{"compound": "Ta4RhC2", "space_group": "Cmcm, orthorhombic", "method": "r²SCAN", "5d-projected electron count per Ta site in the occupied bands": 3.8, "occupied Ta 5d band centre relative to EF [eV]": -3.48, "4d-projected electron count per Rh site in the occupied bands": 8.2, "occupied Rh 4d band centre relative to EF [eV]": -3.53, "2p-projected electron count per C site in the occupied bands": 3.3, "occupied C 2p band centre relative to EF [eV]": -4.85}